{"compound": "a-In–Ga–Zn–O with cation ratio In:Ga:Zn = 1:4:1", "system": "Ga atom (bonded to 4 O at 1.85 to 1.90 Å), sample 5, generated by quenching, no defect introduced", "method": "HSE06 on r2SCAN geometries", "remark": "such values missed their lab check; a learned potential made the glass; the sign means little, as η is near 1", "⁷¹Ga quadrupole coupling constant (C_Q) [MHz]": 13.6}
{"compound": "amorphous InGaZnO4 (cooled at 3 K/ps)", "system": "Ga atom (bonded to 5 O at 1.85 to 2.03 Å) (the higher in coupling of 2 such), defect-free, quenched sample 6", "method": "HSE06 on r2SCAN geometries", "remark": "such values missed their lab check; a learned potential made the glass; the sign means little, as η is near 1", "⁷¹Ga quadrupole coupling constant (C_Q) [MHz]": -16.8}
{"compound": "non-crystalline In-Ga oxide of metal composition In:Ga = 1:1", "system": "Ga atom (bonded to 4 O at 1.83 to 1.88 Å) (the 2nd highest in coupling of 3 such), sample 8, generated by quenching, no defect introduced", "method": "HSE06 on r2SCAN geometries", "remark": "such values missed their lab check; a learned potential made the glass", "⁷¹Ga quadrupole coupling constant (C_Q) [MHz]": 17.6}
{"compound": "amorphous In-Ga oxide (In:Ga = 1:2)", "system": "Ga atom (bonded to 5 O at 1.86 to 2.06 Å), defect-free, quenched sample 6", "method": "r2SCAN", "remark": "such values missed their lab check; a learned potential made the glass", "⁷¹Ga quadrupole coupling constant (C_Q) [MHz]": -7.1, "electric field gradient asymmetry parameter": 0.64}
{"compound": "amorphous In-Ga-Zn oxide (In:Ga:Zn = 3:2:1)", "system": "Ga atom (neighbours O at 1.82, 1.88 and 1.94 Å; H at 1.51 Å; nearest metal Zn at 2.76 Å; 1.51 Å from the defect) at an O vacancy holding two H (charge 0; as two H on metals; the missing O was bonded to 1 In and 2 Ga; nearest metals Ga at 2.1 Å, In at 2.1 Å, Ga at 2.4 Å, Ga at 3.2 Å and In at 3.7 Å)", "method": "r2SCAN", "remark": "such values missed their lab check; a learned potential made the glass", "⁷¹Ga quadrupole coupling constant (C_Q) [MHz]": -38.1, "electric field gradient asymmetry parameter": 0.73}
{"compound": "a-Ga2O3", "system": "Ga atom (bonded to 5 O; 3.32 Å from the defect) at an O vacancy (charge +2; the missing O was bonded to 3 Ga; nearest metals Ga at 1.6 Å, Ga at 2.1 Å, Ga at 2.2 Å, Ga at 3.1 Å and Ga at 3.3 Å)", "method": "HSE06 on r2SCAN geometries", "remark": "such values missed their lab check; a learned potential made the glass; includes a lasting rearrangement of the glass", "⁷¹Ga quadrupole coupling constant (C_Q) [MHz]": 27.4}
{"compound": "non-crystalline Ga-Zn oxide of metal composition Ga:Zn = 2:1", "system": "Ga atom (bonded to 4 O at 1.81 to 1.87 Å) (the 3rd highest in coupling of 3 such), sample 5, generated by quenching, no defect introduced", "method": "HSE06 on r2SCAN geometries", "remark": "such values missed their lab check; a learned potential made the glass", "⁷¹Ga quadrupole coupling constant (C_Q) [MHz]": -14.2}
{"compound": "non-crystalline Ga-Zn oxide of metal composition Ga:Zn = 5:1", "system": "Ga atom (bonded to 5 O; 3.70 Å from the defect) at an O vacancy holding two H (charge 0; as two H on metals; the missing O was bonded to 3 Ga; nearest metals Ga at 1.7 Å, Ga at 1.9 Å, Ga at 2.1 Å, Zn at 2.9 Å and Ga at 3.0 Å)", "method": "HSE06 on r2SCAN geometries", "remark": "such values missed their lab check; a learned potential made the glass", "⁷¹Ga quadrupole coupling constant (C_Q) [MHz]": -16.8}
{"compound": "non-crystalline In-Ga oxide of metal composition In:Ga = 1:5", "system": "Ga atom (bonded to 4 O; 3.00 Å from the defect) at an O vacancy with one H 3.2 Å away (charge -1; as H on metal; the missing O was bonded to 3 Ga; the metals nearest to the vacant site are Ga at 1.6 Å, In at 1.8 Å, Ga at 2.1 Å, Ga at 3.1 Å and Ga at 3.4 Å)", "method": "LAK on r2SCAN geometries", "remark": "such values missed their lab check; a learned potential made the glass; metals trap two of the electrons, and in HSE06 such forms are almost never as stable as charge +1", "⁷¹Ga quadrupole coupling constant (C_Q) [MHz]": -19.6}
{"compound": "amorphous In-Ga oxide (In:Ga = 2:1)", "system": "Ga atom (bonded to 6 O; 3.39 Å from the defect) at interstitial H (charge -1; as H on metal; nearest metals In at 1.9 Å, In at 1.9 Å, Ga at 2.3 Å, In at 3.2 Å and Ga at 3.3 Å)", "method": "r2SCAN", "remark": "such values missed their lab check; a learned potential made the glass; usually not the lowest form at this charge; the sign means little, as η is near 1", "⁷¹Ga quadrupole coupling constant (C_Q) [MHz]": -10.8, "electric field gradient asymmetry parameter": 0.98}
{"compound": "amorphous In-Ga-Zn oxide (In:Ga:Zn = 1:1:2)", "system": "Ga atom (bonded to 4 O; 3.81 Å from the defect) at an O vacancy holding one H (charge +1; as H on metal; the missing O was bonded to 1 Ga and 3 Zn; nearest metals Zn at 1.8 Å, Zn at 1.8 Å, Zn at 2.2 Å, Ga at 2.7 Å and Zn at 3.3 Å)", "method": "HSE06 on r2SCAN geometries", "remark": "such values missed their lab check; a learned potential made the glass; the sign means little, as η is near 1", "⁷¹Ga quadrupole coupling constant (C_Q) [MHz]": -19.5}
{"compound": "a-In–Ga–Zn–O with cation ratio In:Ga:Zn = 1:3:6", "system": "Ga atom (bonded to 4 O at 1.82 to 1.90 Å), sample 7, generated by quenching, no defect introduced", "method": "r2SCAN", "remark": "such values missed their lab check; a learned potential made the glass", "⁷¹Ga quadrupole coupling constant (C_Q) [MHz]": 18.3, "electric field gradient asymmetry parameter": 0.36}
{"compound": "amorphous In-Ga-Zn oxide (In:Ga:Zn = 2:3:1)", "system": "Ga atom (bonded to 4 O; to 5 O without the defect; 2.97 Å from the defect) at an O vacancy (charge 0; the missing O was bonded to 2 Ga and 1 Zn; nearest metals Ga at 1.5 Å, Zn at 1.8 Å, In at 2.5 Å, Ga at 3.0 Å and Zn at 3.2 Å)", "method": "HSE06 on r2SCAN geometries", "remark": "such values missed their lab check; a learned potential made the glass", "⁷¹Ga quadrupole coupling constant (C_Q) [MHz]": 20.8}
{"compound": "non-crystalline Ga-Zn oxide of metal composition Ga:Zn = 1:1", "system": "Ga atom (bonded to 4 O; 3.80 Å from the defect) at an O vacancy with one H 3.9 Å away (charge -1; as H on metal; the missing O was bonded to 3 Ga; the metals nearest to the vacant site are Ga at 1.3 Å, Ga at 1.5 Å, Zn at 1.8 Å, Zn at 3.2 Å and Zn at 3.3 Å)", "method": "HSE06 on r2SCAN geometries", "remark": "such values missed their lab check; a learned potential made the glass; metals trap two of the electrons", "⁷¹Ga quadrupole coupling constant (C_Q) [MHz]": 19.2}
{"compound": "amorphous Ga-Zn oxide (Ga:Zn = 1:5)", "system": "Ga atom (neighbours O at 1.76, 1.78 and 1.80 Å; nearest metal Zn at 3.00 Å; 2.09 Å from the defect) at an O vacancy (charge +2; the missing O was bonded to 2 Ga and 1 Zn; nearest metals Ga at 2.1 Å, Zn at 2.6 Å, Zn at 3.0 Å, Ga at 3.3 Å and Zn at 3.4 Å)", "method": "HSE06 on r2SCAN geometries", "remark": "such values missed their lab check; a learned potential made the glass", "⁷¹Ga quadrupole coupling constant (C_Q) [MHz]": 67.5, "electric field gradient asymmetry parameter": 0.28}
{"compound": "a-In–Ga–Zn–O with cation ratio In:Ga:Zn = 3:1:2", "system": "Ga atom (bonded to 4 O; 3.28 Å from the defect) at an O vacancy holding two H (charge 0; as two H on metals; the missing O was bonded to 1 In and 2 Zn; nearest metals Zn at 2.0 Å, In at 2.0 Å, Zn at 2.3 Å, In at 3.2 Å and Ga at 3.5 Å)", "method": "LAK on r2SCAN geometries", "remark": "such values missed their lab check; a learned potential made the glass", "⁷¹Ga quadrupole coupling constant (C_Q) [MHz]": 19.6}
{"compound": "non-crystalline In-Ga oxide of metal composition In:Ga = 3:1", "system": "Ga atom (bonded to 4 O; 3.73 Å from the defect) at interstitial H (charge -1; as a hydroxyl; nearest metals In at 2.5 Å, Ga at 2.7 Å, In at 2.8 Å, In at 2.8 Å and In at 3.1 Å)", "method": "r2SCAN", "remark": "such values missed their lab check; a learned potential made the glass; metals trap two of the electrons, and in HSE06 such forms are almost never as stable as charge +1", "⁷¹Ga quadrupole coupling constant (C_Q) [MHz]": -12.2, "electric field gradient asymmetry parameter": 0.36}
{"compound": "a-In–Ga–Zn–O with cation ratio In:Ga:Zn = 1:1:4", "system": "Ga atom (bonded to 4 O and 1 H; to 5 O without the defect; 1.74 Å from the defect) at an O vacancy holding one H (charge -1; as H on metal; the missing O was bonded to 2 Ga and 2 Zn; nearest metals Zn at 1.3 Å, Ga at 1.9 Å, Ga at 2.4 Å, Zn at 2.5 Å and Zn at 2.9 Å)", "method": "LAK on r2SCAN geometries", "remark": "such values missed their lab check; a learned potential made the glass; metals trap two of the electrons, and in HSE06 such forms are almost never as stable as charge +1", "⁷¹Ga quadrupole coupling constant (C_Q) [MHz]": -8.4}